| compound | symmetry | system | theory | result |
|---|---|---|---|---|
| Sr₂Bi₂O₂Te₃ | C2/m, #12 | (010) face, 8.5-Å-thick slab | DFT (r2SCAN) | ⟨dNN⟩ 2.438 Å; film thickness (nucleus to nucleus) 6.512 Å; smallest interatomic separation 2.062 Å |
| Cu₂ZnSiSSe₃ | Cm, #8 | (010) face, 15.4-Å-thick slab | hybrid DFT (HSE06) | ⟨dNN⟩ 2.265 Å; film thickness (nucleus to nucleus) 15.72 Å; smallest interatomic separation 2.154 Å |
| Nb₂CSe₂ | P3̄m1, #164 | two-dimensional crystal, 1 ML | r²SCAN+D3(BJ) | ⟨dNN⟩ 2.392 Å; thickness excluding van der Waals radii 5.898 Å; lattice constant a 3.318 Å |
| Ba2CuO3 | Immm | (100) surface, 7.5 Å film | DFT (r2SCAN) | ⟨dNN⟩ 2.118 Å; film thickness (nucleus to nucleus) 6.024 Å; smallest interatomic separation 1.921 Å |
| V₃CrAl₂C₂ | P3m1, #156 | (112̄0) face, 5.7-Å-thick slab | DFT (PBEsol) | ⟨dNN⟩ 2.095 Å; film thickness (nucleus to nucleus) 4.427 Å; smallest interatomic separation 1.888 Å |
| NiBi₂O₆ | P4₂/mnm, #136 | (001) face, 14.7-Å-thick slab | DFT (PBEsol) | ⟨dNN⟩ 1.965 Å; film thickness (nucleus to nucleus) 12.90 Å; smallest interatomic separation 1.815 Å |
| Nb₃W₄Mo₄ | - | (100)-oriented film, ~14 Å thick, indexed on the ordered crystal's axes, outermost W replaced by Al | DFT (PBEsol) | ⟨dNN⟩ 2.704 Å; thickness excluding van der Waals radii 12.79 Å; nearest-neighbour distance from a substitution site to the rest of the slab 2.660 Å |
| ScNiSn | Pnma, #62 | (100) face, 13.2-Å-thick slab | DFT (r2SCAN) | ⟨dNN⟩ 2.595 Å; film thickness (nucleus to nucleus) 13.26 Å; smallest interatomic separation 2.487 Å |
| Y₃Zn₂Ga | P4/mmm, #123 | (110) face, 9.9-Å-thick slab | DFT (r2SCAN) | ⟨dNN⟩ 3.031 Å; film thickness (nucleus to nucleus) 7.601 Å; smallest interatomic separation 2.996 Å |
| LiScIrSb | F4̄3m, #216 | (110) face, 6.8-Å-thick slab | DFT (r2SCAN) | ⟨dNN⟩ 2.667 Å; film thickness (nucleus to nucleus) 7.569 Å; smallest interatomic separation 2.606 Å |
| Nb₃V₄Sn₂ | P3̄m1, #164 | (112̄0) face, 9.0-Å-thick slab | DFT (r2SCAN) | ⟨dNN⟩ 2.596 Å; film thickness (nucleus to nucleus) 7.114 Å; smallest interatomic separation 2.460 Å |
| Cs₂TlMnCl₆ | - | (110)-oriented film, ~8 Å thick, indexed on the ordered crystal's axes, outermost Cl replaced by Br | DFT (PBEsol) | ⟨dNN⟩ 2.666 Å; thickness excluding van der Waals radii 6.835 Å; nearest-neighbour distance from a substitution site to the rest of the slab 2.454 Å |